Calculated properties

At the DFT-PBE level, RaB6 [Pm-3m] (spin-paired calculation) shows a formation enthalpy of -0.34 eV/atom.
At the PBE+U level, CdMnV2O6 [P21/m] shows a formation enthalpy of -2.21 eV/atom.
According to DFT-PBE, CaGdAlO4 [I4mm] has a formation enthalpy of -3.15 eV/atom.
According to r²SCAN+rVV10, Cu2CoS2 [I-4m2] has a formation enthalpy of -0.23 eV/atom.
At the HSEsol level, double perovskite Cs2CuInBr6 shows a formation enthalpy of -1.28 eV/atom.
According to DFT-PBE, Cs2SrCaBi2 [P-4m2] has a formation enthalpy of -0.73 eV/atom.
At the DFT-r2SCAN level, LaNiSi2 [Cmcm] shows a formation enthalpy of -0.83 eV/atom.
At the DFT-r2SCAN level, RbNaBe2F6 [P-1] shows a formation enthalpy of -3.33 eV/atom.